[r²SCAN] monoclinic AlGa₂InSe₆ (001) (C2/c, #15), 6.5 Å thick layer: VBM depth below vacuum = 6.17 eV
[r²SCAN] Fe5Pt4Pd (P2/m): density of states within about 0.4 eV of the Fermi energy = 0.627 states/eV per atom, spin polarization near the Fermi level = -54.22 %, largest local magnetic moment (spin contribution) = 3.331 μB
[PBEsol] cubic zinc(II) selenide, Ge_{Se} center, 1/16 substitution (remark: doubtful): substitution energy = 3.73 eV
[HSE12s] orthorhombic Ga₂Ir₃La₃ (010) (Cmcm, #63), 11.8 Å thick layer: calculated band gap = 0.00 eV